Simulation summary

[r²SCAN+rVV10] Sr2HfS4 (No. 55): density = 4.64 g/cm³, energy above competing phases = 30 meV/atom, cohesive energy = 5.47 eV/atom
[DFT (r2SCAN)] CaMgAl (No. 74): density = 2.09 g/cm³, energy above competing phases = 35 meV/atom, cohesive energy = 2.68 eV/atom, states at Fermi level = 0.55 per eV per atom
[optB88-vdW] MnSn2I6 (P-31m): density = 4.96 g/cm³, energy above competing phases = 11 meV/atom
[DFT (r2SCAN)] MnIr7N16 (No. 1): density = 12.36 g/cm³, energy above competing phases = 313 meV/atom, cohesive energy = 5.13 eV/atom
[r²SCAN+U] Lu7ScW8O32 (No. 5): density = 9.63 g/cm³, energy above competing phases = 15 meV/atom
[r²SCAN+rVV10] Tl2SnCl6 (No. 225): density = 5.11 g/cm³, energy above competing phases = -81 meV/atom, cohesive energy = 3.09 eV/atom
[DFT (PBEsol)] BiSc2O2 (I4/mmm): density = 6.57 g/cm³, energy above competing phases = -11 meV/atom, states at Fermi level = 0.11 per eV per atom
[DFT (r2SCAN)] MnFe5Al6 (No. 12): density = 5.43 g/cm³, energy above competing phases = 64 meV/atom, cohesive energy = 4.21 eV/atom, states at Fermi level = 0.47 per eV per atom
[DFT (r2SCAN)] PtGe2Si21O48 (C2), no spin: density = 3.06 g/cm³, cohesive energy = 6.19 eV/atom
[r²SCANh] Hg8Cd7TiTe8S8 (No. 1): density = 6.44 g/cm³, energy above competing phases = 133 meV/atom
[DFT (r2SCAN)] Pr2CoAl4Si2 (I4/mmm): density = 4.85 g/cm³, energy above competing phases = 42 meV/atom, states at Fermi level = 0.29 per eV per atom
[r²SCANh] La24Ga7VO48 (Cm): density = 6.11 g/cm³, energy above competing phases = 8 meV/atom
[DFT (PBEsol)] La8Zn7C8Sb (No. 8): density = 6.26 g/cm³, energy above competing phases = 62 meV/atom, states at Fermi level = 0.70 per eV per atom
[DFT (r2SCAN)] Ti6C2N (No. 12): density = 4.64 g/cm³, energy above competing phases = 37 meV/atom, cohesive energy = 6.30 eV/atom, states at Fermi level = 0.85 per eV per atom
[DFT (r2SCAN)] IrPSe (P213): density = 10.13 g/cm³, energy above competing phases = 18 meV/atom, cohesive energy = 5.09 eV/atom; vs experimental value: density = 10.3 g/cm³ (pyrite type, 298 K, ordered, X-ray density)
[r²SCAN+rVV10] TlAc4Te3 (No. 139): density = 8.18 g/cm³, energy above competing phases = -11 meV/atom, cohesive energy = 4.66 eV/atom, states at Fermi level = 0.31 per eV per atom